r²SCAN+rVV10 predicts that a monolayer of Ga₂S₂Se adopting the α-In₂Se₃ structure, layer sequence S–Ga–Se–Ga–S from top to bottom (uniform polarization reversal at fixed lattice, at the transition state) (remark: not checked against measurements) has a r(Ga–Se) at the 4-coordinate Ga site of 2.31 Å, a min. Ga-S bond length (Ga CN 4) of 2.32 Å, a longest Ga–S contact around Ga in 4-fold coordination of 2.36 Å, a min. Ga-S bond length (Ga CN 6) of 2.32 Å, a longest Ga–S contact around Ga in 6-fold coordination of 2.38 Å and a min. Ga-Se bond length (Ga CN 6) of 2.36 Å.